Computed values

- rhombohedral Bi2Te3 (space group R-3m), interstitial Ti: DD-RSH-CAM (remark: this charge state isn't settled) nearest-neighbour distance dNN of Ti (neighbour: Te), charge +3 2.84 Å, nearest-neighbour distance dNN of Ti (neighbour: Te), charge +2 2.91 Å
- InP (space group F-43m), cleavage on the (111) plane: r2SCAN (remark: this method missed its lab check; may depend on the slab's thickness; leaves out plastic flow and lattice trapping) minimum Griffith mode-I fracture toughness over crack-front directions 0.419 MPa m^0.5, highest mode-I Griffith critical stress intensity KG among all crack-front directions 0.423 MPa m^0.5
- Sn(NMe2)4 adsorbed on bare θ-TaN(0001), ending in Ta, molecular adsorption, coverage 1.12 nm⁻²: rev-vdW-DF2 (remark: the same calculation in r2SCAN+rVV10 missed its lab check; the surface is metastable, as it has a lower form; at best metastable, as a reacted form is lower in r2SCAN+rVV10) adsorbate binding energy Eb (more negative = stronger binding) -1.04 eV
- a-InGaZnO (In:Ga:Zn = 1:3:6), Zn atom (neighbours O at 1.91, 1.99, 2.00 and 2.07 Å; nearest metal Ga at 2.96 Å; 2.43 Å from the defect) at interstitial H (charge +1; as a hydroxyl; nearest metals Zn at 2.3 Å, Zn at 2.4 Å, Zn at 2.5 Å, Zn at 2.6 Å and In at 2.8 Å): LAK on r2SCAN geometries (remark: such values missed their lab check; a learned potential made the glass; includes a lasting rearrangement of the glass) ⁶⁷Zn quadrupolar coupling constant C_Q 15.9 MHz, asymmetry parameter η of the electric field gradient tensor 0.35
- amorphous Si3N4 with 4.3 NH2 and 4.3 NH per nm², etch step (*N)SiF3 + HF(g) → *NH + SiF4(g) (HF breaking the last Si-N back bond; once the site has reacted with 2 HF), at the Si that starts bonded to F at 1.57, F at 1.58, F at 1.59 and N at 1.68 Å, whose 1.68 Å bond breaks, 1.16 nm² cell: transition-state theory on RPBE//r2SCAN+rVV10 (remark: r2SCAN+rVV10 missed its lab check on barriers; a higher saddle may lie on the way; its edge-sharing tetrahedra may be unusually reactive; one patch of a glass that a learned potential made; one site of one small amorphous model; the reference surface relaxed to a lower form; the surface is metastable, as it has a lower form) log10 of the forward rate per vacant site (s⁻¹) from the gas at a reactant partial pressure of 1 Torr and 250 °C -11.8, log10 of the forward rate per vacant site (s⁻¹) from the gas at a reactant partial pressure of 1 Torr and 600 °C -6.0, log₁₀[k(25 °C)/s⁻¹] for reaction from the adsorbed complex -20.0, log₁₀[k(250 °C)/s⁻¹] for reaction from the adsorbed complex -6.1, log₁₀[k(600 °C)/s⁻¹] for reaction from the adsorbed complex 1.3
- OH/H-terminated Si(100)-(2×1) (one of each per dimer, all OH on the same side of the dimer row), band of the symmetric Mo-O stretch of O bonded to Mo and Si (mixed with the Si-O stretch of O bonded to Mo and Si; one mode per cell) at the reacting site after the step O-H* + O-MoO2Cl* → (O)2MoO2* + HCl (earlier: MoO2Cl2 binds at O-H and loses Cl as HCl), supercell cross-section 1.2 nm²: rev-vdW-DF2 (remark: not checked against measurements; the product may have lower forms) IR intensity per cell with the field normal to the surface 1.9 km/mol
- monoclinic As2Se3, Sr-for-As substitution, 4e position, CN = 3 (Se), average neighbour distance 2.42 Å: r2SCAN+rVV10 nearest-neighbour distance dNN of Sr (neighbour: Se), charge +3 3.04 Å, distance of the Sr atom from the lattice site, charge +3 1.42 Å, nearest-neighbour distance dNN of Sr (neighbour: Se), charge +1 3.07 Å, distance of the Sr atom from the lattice site, charge +1 1.26 Å, nearest-neighbour distance dNN of Sr (neighbour: Se), charge -1 3.00 Å, distance of the Sr atom from the lattice site, charge -1 0.84 Å
- Si2N2O/Si(001), Si dangling bond (backed by three Si, a centre of the Pb family) with N in place of the Si near the interface, Si side of interface 1, d = 0.9 Å: HSE06 (remark: one site in one model; this method missed its lab check) isotropic Si-29 hyperfine coupling constant of the atom with the largest spin density, charge state +1 -76.4 MHz
- a-InGaZnO (In:Ga:Zn = 1:1:4), O atom (bonded to 1 In and 3 Zn; 3.78 Å from the defect) at interstitial H (charge -1; as a hydroxyl; nearest metals Zn at 2.5 Å, Zn at 2.5 Å, Zn at 2.5 Å, Zn at 2.8 Å and Ga at 3.2 Å): LAK on r2SCAN geometries (remark: such values missed their lab check; a learned potential made the glass; it may ionize in a larger cell; metals trap two of the electrons, and in HSE06 such forms are almost never as stable as charge +1) ¹⁷O C_Q 1.58 MHz
- nonpolar orthorhombic Pbcn polymorph of HfO2 at an Be cation fraction of 3.12% and a compensating O-vacancy site fraction of 1.56%, on a (111) polar-phase template at +2% epitaxial strain, in its own energetically favored orientation, one Hf31BeO63 quasirandom configuration: r2SCAN (remark: not checked against measurements) shortest cell edge in the pseudocubic setting 5.008 Å, intermediate pseudocubic lattice parameter 5.186 Å, longest pseudocubic lattice parameter 5.554 Å
- SiH2I2 on (2×1) Si0.5Ge0.5(100) with the dimer dangling bonds saturated by chlorine, one Cl per dimer atom, molecular adsorption, coverage 0.82 nm⁻²: r2SCAN+rVV10 (remark: one random arrangement of the alloy; at best metastable, as a reacted form is lower in r2SCAN+rVV10) surface deformation energy 0.00 eV, adsorbate deformation energy 0.00 eV, ΔE_int of the deformed adsorbate and slab -0.33 eV, ΔEc,nl on adsorption (nonlocal dispersion term) -0.24 eV, ΔZPE of adsorption 0.01 eV, highest harmonic ν̃ of the adsorbate 2264 1/cm
- Hf (space group P63/mmc), in shear on (0001) along [2-1-10], other stresses relaxed: r2SCAN length of the most stretched Hf–Hf bond at 0% shear strain 3.121 Å, length of the most stretched Hf–Hf bond at 1.4% shear strain 3.140 Å, length of the most stretched Hf–Hf bond at 3.5% shear strain 3.169 Å, length of the most stretched Hf–Hf bond at 7% shear strain 3.222 Å, length of the most stretched Hf–Hf bond at 10.5% shear strain 3.279 Å, length of the most stretched Hf–Hf bond at 14% shear strain 3.342 Å
- clean InN(11-20) surface, reaction H2O(g) → OH* + H* (dissociative adsorption; OH goes to the In atom and H to the N atom) at two bonded surface atoms (bare In and bare N), periodic surface cell, 1.40 nm²: ωB97M-V//r2SCAN+rVV10 (remark: r2SCAN+rVV10 missed its lab check on barriers; a higher saddle may lie on the way) surface reaction barrier from the adsorbed reactant, E_act 1.00 eV, apparent barrier referenced to separated reactants -0.41 eV, backward reaction barrier 1.28 eV
- an extra C atom in amorphous TaC, in one cell, at the highest saddle of the easiest endless path, with nearby atoms Ta 2.03, Ta 2.04, Ta 2.05, C 2.06, Ta 2.15 Å away, without zero-point energy: RPBE on rescaled r2SCAN geometries (remark: not checked against measurements; exchange with the host's own atoms wasn't searched, and may be easier; for H in metallic glasses such barriers are mostly above the measured ones; a learned potential made the glass) Ea,perm per atom (diamond reference) 2.69 eV, diffusion barrier 2.71 eV
- Ir(111) with a (2×2) O adlayer at quarter-monolayer coverage in fcc hollows, band of the antisymmetric Ru-C stretch of CH bonded to two C and Ru (4 modes per cell) at the reacting site after the step RuCp2 → C10H9Ru* + H* (RuCp2 dissociates at a C-H bond of a ring), supercell cross-section 1.0 nm²: PBEsol (remark: not checked against measurements; the product may have lower forms) IR intensity per cell with the field normal to the surface 13 km/mol
- ordered Hf0.5Zr0.5O2 (space group P2_1), Ag-for-Hf substitution, ordered alloy: r2SCAN with HSE06 band edges (remark: less sure for a partly filled d or f shell; the host's gap may be too narrow) (+/0) CTL above the VBM 0.74 eV, donor ionization energy (+/0) 4.96 eV, acceptor ionization energy (0/−) 1.32 eV, (0/−) CTL below the CBM 4.39 eV, (−/2−) CTL above the VBM 2.03 eV, (−/2−) CTL below the CBM 3.67 eV